formula  space group  system  functional  remark  substitution energy [eV]
orthorhombic BrLuS  Pmmn  point defect I_S, 1/8 substitution  rev-vdW-DF2  doubtful: it includes the strain energy of another functional's geometry  2.51